Calculated properties

When the band of the O-H stretch of hydrogen-bonded OH bonded to Hf (one mode per cell) at the reacting site before the step O-H* + MoO2Cl2 → O-MoO2Cl* + HCl on amorphous HfO2 slab bearing 6.7 OH per square nanometer of surface (1.2 nm² surface cell) is calculated with r2SCAN+rVV10 (remark: one small patch, and a learned potential made the glass), the mean bond distance of the stretching bonds is 0.970 angstrom, the axial component of the bond's Cartesian interatomic force constant is 45.8 eV/Å² and the hydrogen-bonding distance r(H···O) is 2.19 angstrom. When the band of the O-H stretch of OH bonded to Hf (the higher in wavenumber of 2 such; one mode per cell) at the reacting site after the step O-H* + O-Hf(OH)3* → (O)2Hf(OH)2* + H2O (earlier: HfCl4 binds at O-H and loses Cl as HCl, then H2O replaces the grafted group's Cl with OH, releasing HCl (three times)) on amorphous SiO2 slab bearing 4.1 OH per square nanometer of surface (1.5 nm² surface cell) is calculated with PBEsol (remark: one small patch, and a learned potential made the glass; the product may have lower forms), the mean bond distance of the stretching bonds is 0.964 angstrom. When the band of the C-H stretch of CH3 bonded to N (the 2nd highest in wavenumber of 3 such; one mode per cell) at the reacting site before the step NMe2* + H* → HNMe2 (earlier: HNMe2 dissociates at a bond to H) on clean Ir(111) surface (1.0 nm² surface cell) is calculated with rev-vdW-DF2, the mean bond distance of the stretching bonds is 1.111 angstrom. When the band of the Al-C stretch of C bonded to Al and O (one mode per cell) at the reacting site after the step Mo(CO)6 → Mo(CO)5* + CO* on clean Al(111) surface (1.1 nm² surface cell) is calculated with PBEsol (remark: the product may have lower forms), the mean bond distance of the stretching bonds is 2.003 angstrom.